Computed values

r2SCAN+U gives ZnNiRhO4 (Imma) a stiffness coefficient c11 of 258 GPa, a stiffness coefficient c12 of 123 GPa, a stiffness coefficient c13 of 147 GPa, a stiffness coefficient c22 of 292 GPa, a stiffness coefficient c23 of 151 GPa and a stiffness coefficient c33 of 247 GPa.
r2SCAN gives Pt2B (P21/c) a stiffness coefficient c46 of -0.1 GPa.
r2SCAN predicts that KCaRhH6 (F-43m) has a stiffness coefficient c11 of 73.7 GPa, a stiffness coefficient c12 of 21.9 GPa and a stiffness coefficient c44 of 19.5 GPa.
r2SCAN predicts that PdIrTe3 (Cmc21) has a stiffness coefficient c11 of 174 GPa, a stiffness coefficient c12 of 84.5 GPa, a stiffness coefficient c13 of 77.2 GPa, a stiffness coefficient c22 of 155 GPa, a stiffness coefficient c23 of 83.9 GPa and a stiffness coefficient c33 of 134 GPa.
r2SCAN gives Ca3Zn4Ga4 (Immm) a stiffness coefficient c44 of 44.0 GPa, a stiffness coefficient c55 of 37.7 GPa and a stiffness coefficient c66 of 35.3 GPa.
r2SCAN+rVV10 gives PtO2(O2) (C2/m) a stiffness coefficient c11 of 208 GPa, a stiffness coefficient c12 of 56.3 GPa, a stiffness coefficient c13 of 14.7 GPa, a stiffness coefficient c22 of 204 GPa, a stiffness coefficient c23 of 13.5 GPa and a stiffness coefficient c33 of 26.0 GPa.
r2SCAN+rVV10 predicts that SnN2F4 (P-1) has a stiffness coefficient c11 of 133 GPa, a stiffness coefficient c12 of 20.5 GPa, a stiffness coefficient c13 of 3.9 GPa, a stiffness coefficient c22 of 23.0 GPa, a stiffness coefficient c23 of 3.6 GPa and a stiffness coefficient c33 of 17.7 GPa.
r2SCAN predicts that BaPd2Sn2 (C2/m) (remark: elastically unstable) has a stiffness coefficient c11 of 73.5 GPa, a stiffness coefficient c12 of 40.4 GPa, a stiffness coefficient c13 of 44.2 GPa, a stiffness coefficient c22 of 106 GPa, a stiffness coefficient c23 of 43.3 GPa and a stiffness coefficient c33 of 94.0 GPa.
r2SCAN+U predicts that ilmenite-type cobalt(II) titanate has a stiffness coefficient c11 of 341 GPa, a stiffness coefficient c12 of 174 GPa, a stiffness coefficient c13 of 118 GPa, a stiffness coefficient c33 of 271 GPa, a stiffness coefficient c44 of 64.3 GPa and a stiffness coefficient c14 of 10.6 GPa.
r2SCAN predicts that Ca2Mg3Pd2 (C2/m) has a stiffness coefficient c11 of 71.5 GPa, a stiffness coefficient c12 of 34.8 GPa, a stiffness coefficient c13 of 30.3 GPa, a stiffness coefficient c22 of 76.0 GPa, a stiffness coefficient c23 of 49.4 GPa and a stiffness coefficient c33 of 77.4 GPa.
r2SCAN gives Sc2ZnIn3 (Fmmm) a stiffness coefficient c11 of 114 GPa, a stiffness coefficient c12 of 42.6 GPa, a stiffness coefficient c13 of 42.4 GPa, a stiffness coefficient c22 of 141 GPa, a stiffness coefficient c23 of 58.6 GPa and a stiffness coefficient c33 of 142 GPa.
r2SCAN+U predicts that Cu8Fe2O5(PO4)4 (C2) has a stiffness coefficient c44 of 57.4 GPa, a stiffness coefficient c55 of 59.9 GPa, a stiffness coefficient c66 of 49.3 GPa, a stiffness coefficient c15 of -16.9 GPa, a stiffness coefficient c25 of -9.8 GPa and a stiffness coefficient c35 of -8.7 GPa.
r2SCAN gives Sr2Pd2Zn (C2/c) a stiffness coefficient c11 of 83.6 GPa, a stiffness coefficient c12 of 36.3 GPa, a stiffness coefficient c13 of 44.3 GPa, a stiffness coefficient c22 of 80.4 GPa, a stiffness coefficient c23 of 38.5 GPa and a stiffness coefficient c33 of 80.9 GPa.
r2SCAN predicts that PbBiO(PO4) (P-1) has a stiffness coefficient c24 of 2.2 GPa, a stiffness coefficient c25 of 14.5 GPa, a stiffness coefficient c26 of -4.7 GPa, a stiffness coefficient c34 of -12.0 GPa, a stiffness coefficient c35 of -18.1 GPa and a stiffness coefficient c36 of 17.5 GPa.
r2SCAN+rVV10 gives Ta2NbMoS8 (Pmm2) a stiffness coefficient c11 of 210 GPa, a stiffness coefficient c12 of 7.4 GPa, a stiffness coefficient c13 of 61.0 GPa, a stiffness coefficient c22 of 51.3 GPa, a stiffness coefficient c23 of 8.0 GPa and a stiffness coefficient c33 of 207 GPa.
r2SCAN predicts that Dy2CdGe2 (P4/mbm) has a stiffness coefficient c11 of 123 GPa, a stiffness coefficient c12 of 57.6 GPa, a stiffness coefficient c13 of 61.0 GPa, a stiffness coefficient c33 of 139 GPa, a stiffness coefficient c44 of 76.9 GPa and a stiffness coefficient c66 of 60.9 GPa.
r2SCAN predicts that KUVO6 (P21/c) has a stiffness coefficient c46 of -7.2 GPa.
r2SCAN+rVV10 gives YBiS3 (P21/m) a stiffness coefficient c44 of 13.6 GPa, a stiffness coefficient c55 of 16.1 GPa, a stiffness coefficient c66 of 30.9 GPa, a stiffness coefficient c15 of 1.1 GPa, a stiffness coefficient c25 of -0.3 GPa and a stiffness coefficient c35 of -1.5 GPa.
r2SCAN gives Mg2GeS4 (Pnma) a stiffness coefficient c11 of 92.4 GPa, a stiffness coefficient c12 of 37.7 GPa, a stiffness coefficient c13 of 31.7 GPa, a stiffness coefficient c22 of 92.2 GPa, a stiffness coefficient c23 of 30.9 GPa and a stiffness coefficient c33 of 144 GPa.
r2SCAN gives W4Mo5 (I4/mmm) a stiffness coefficient c11 of 522 GPa, a stiffness coefficient c12 of 181 GPa, a stiffness coefficient c13 of 181 GPa, a stiffness coefficient c33 of 523 GPa, a stiffness coefficient c44 of 126 GPa and a stiffness coefficient c66 of 127 GPa.
r2SCAN predicts that Mg2PdCu (P4/mmm) has a stiffness coefficient c11 of 104 GPa, a stiffness coefficient c12 of 81.8 GPa, a stiffness coefficient c13 of 77.9 GPa, a stiffness coefficient c33 of 110 GPa, a stiffness coefficient c44 of 63.5 GPa and a stiffness coefficient c66 of 65.2 GPa.
r2SCAN predicts that Pt5Ge2 (C2/c) has a stiffness coefficient c44 of 61.5 GPa, a stiffness coefficient c55 of 42.8 GPa, a stiffness coefficient c66 of 48.8 GPa, a stiffness coefficient c15 of 33.3 GPa, a stiffness coefficient c25 of 7.6 GPa and a stiffness coefficient c35 of 10.6 GPa.
r2SCAN gives Sr3Pd7B2 (R-3m) a stiffness coefficient c11 of 176 GPa, a stiffness coefficient c12 of 76.5 GPa, a stiffness coefficient c13 of 53.7 GPa, a stiffness coefficient c33 of 173 GPa, a stiffness coefficient c44 of 30.4 GPa and a stiffness coefficient c14 of 5.6 GPa.
r2SCAN gives HfZnAl (P63/mmc) a stiffness coefficient c11 of 236 GPa, a stiffness coefficient c12 of 58.3 GPa, a stiffness coefficient c13 of 80.6 GPa, a stiffness coefficient c33 of 197 GPa and a stiffness coefficient c44 of 109 GPa.